- CoPt3 in Pm-3m, (111) surface: PET-MAD, on structures that it relaxed and DFT didn't (remark: on (111), C next to Co, H to Pt) energy of CH4's fragments side by side by a learned potential, which relaxed the structures 0.01 eV
- MnCoAl2 intermetallic in P4/mmm, (1 0 2) surface: PET-MAD, on structures that it relaxed and DFT didn't (remark: on (102), C next to Al and Mn, H to Mn) energy of CH4's fragments side by side by a learned potential, which relaxed the structures -0.73 eV
- Cu3Au-type Pt3Mn(1 1 1) slab: PET-MAD, on structures that it relaxed and DFT didn't (remark: on (111), C next to Mn, H to Pt) energy of CH4's fragments side by side by a learned potential, which relaxed the structures -0.06 eV